Calculated properties

Q: What does GGA-PBEsol give for a Pb substitutional on Ge in Ge$_{3}$N$_{8}$Si$_{3}$ (P$\bar{6}$) (1 in 6)?
A: The median optical transition energy E$_{med}$ is 8.244 eV.

Task: estimate the HSE06 hybrid DFT result for LuScInF7 (Immm).
Answer: median optical transition energy E$_{med}$ 10.13 eV

Task: estimate the GGA-PBEsol result for As$_{8}$Ba$_{7}$Ge$_{4}$Sr (P1).
Answer: median optical transition energy E$_{med}$ 2.688 eV and E$_{mix}$ (ref. Ba$_{2}$GeAs$_{2}$ and Sr$_{2}$GeAs$_{2}$, both P21/c) 2.254 meV per atom

Q: What does r²SCANh give for Cs$_{2}$Li$_{2}$Se$_{4}$Ti (C222)?
A: The median optical transition energy E$_{med}$ is 6.865 eV.

Q: What does AK13 give for a neutral Hf self-interstitial in HfO$_{8}$Zr$_{3}$ (I$\bar{4}$2m) (24-atom cell)?
A: The median optical transition energy E$_{med}$ is 1.981 eV.

Q: What does DSH give for AsRhS (P2$_{1}$3)?
A: The median optical transition energy E$_{med}$ is 3.904 eV.

Task: estimate the r2SCAN meta-GGA result for a S substitutional on O (2-fold site) in In$_{6}$O$_{12}$Te (R$\bar{3}$) (8.33% S).
Answer: median optical transition energy E$_{med}$ 7.983 eV

Task: estimate the M11 result for O$_{6}$SSe$_{2}$Yb$_{6}$ (P$\bar{3}$1m).
Answer: median optical transition energy E$_{med}$ 13.16 eV